TiBaO3 (Pm), neutral Ba-site vacancy (VBa), -1% biaxial strain in the (001) plane, 30-atom supercell
functional: GGA-PBEsol
remark: doubtful: the moment doesn't fit the electron count, so bands are partly filled on this k-mesh
net magnetic moment of the simulation cell (spin only): 1.426 Bohr magnetons
maximum local spin moment: 0.143 Bohr magnetons

ordered Mo0.5W0.5Se2 (P-6m2), neutral W-site vacancy (VW), periodic cell with 24 atoms
functional: vdW-DF
remark: doubtful: the moment doesn't fit the electron count, so bands are partly filled on this k-mesh
net magnetic moment of the simulation cell (spin only): 0.744 Bohr magnetons
maximum local spin moment: 0.125 Bohr magnetons

La2O3 (C2/m), O-site N (NO) (4-fold site), doped at 1 in 24, biaxially strained by -2.4% in the (10-10) plane
functional: WC
net magnetic moment of the simulation cell (spin only): 1 Bohr magnetons
maximum local spin moment: 0.672 Bohr magnetons

antiferrodistortive TiSrO3, O-site N (NO) (6-fold site), N doping level: 16.7%
functional: GGA-PBEsol
net magnetic moment of the simulation cell (spin only): 1 Bohr magnetons
maximum local spin moment: 0.253 Bohr magnetons

zinc-blende SiGe (F-43m), neutral F interstitial, 32-atom cell
functional: WC
remark: doubtful
net magnetic moment of the simulation cell (spin only): 0.003 Bohr magnetons
maximum local spin moment: 0.001 Bohr magnetons

Y2H6P3F3 (P321), neutral H-site vacancy (VH), periodic cell with 42 atoms
functional: r2SCAN meta-GGA
net magnetic moment of the simulation cell (spin only): 1 Bohr magnetons
maximum local spin moment: 0.084 Bohr magnetons

rhombohedral Cr2S3, S-site As (AsS), 1/18 substitution
functional: GGA-PBEsol
net magnetic moment of the simulation cell (spin only): 0.999 Bohr magnetons
maximum local spin moment: 2.463 Bohr magnetons

KFeCl4 (P21/c), Se substituting for Cl (site 2 of 4), 1 in 16
functional: r2SCAN meta-GGA
net magnetic moment of the simulation cell (spin only): 19 Bohr magnetons
maximum local spin moment: 3.906 Bohr magnetons